Simulation summary

crystal  space group  case  functional  remark  formation energy from the elements [eV/atom]  expt.
zinc-blende ZnS  F4̄3m  -  r2SCAN meta-GGA  -  -1.0  formation enthalpy = -203 kJ/mol (β)
W(Te₀.₉₆₆₅S₀.₀₃₃₅)₂  P6₃/mmc  random alloy  r²SCAN+rVV10  -  -0.1  -
cubic bismuth stannate  -  -  r2SCAN meta-GGA  -  -1.6  -
tantalum nickel sulfide  Cmcm  -  r²SCAN+rVV10  -  -1.1  -
Zr₃.₇₅Ti₁.₂₅Si₃  P6₃/mcm  random alloy  r2SCAN meta-GGA  -  -0.8  -
MgV8O20  Pm  -  r²SCAN+rVV10  -  -2.6  -
Gd0.75Dy0.25VO3  Pnma  random alloy  r²SCAN+U  -  -3.3  -
Ga₀.₆₂₅Mo₀.₃₇₅P  F4̄3m  random alloy  r2SCAN meta-GGA  The cell didn't keep the structure that is given, since its atoms lie 0.36 Å (rms) from their sites, so its values are those of a distorted form  -0.2  -
Hf₅Ge₂.₂₅Sn₀.₇₅  P6₃/mcm  random alloy  r2SCAN meta-GGA  -  -0.6  -
Ba2SrPt  Cmcm  -  r²SCAN+rVV10  -  -0.5  -
Nb0.25Ta0.75As  I41md  random alloy  r2SCAN meta-GGA  -  -0.7  -
pyrite-type nickel disulfide  Pa3̄  -  r2SCAN meta-GGA  -  -0.4  formation enthalpy = -140 kJ/mol (298 K)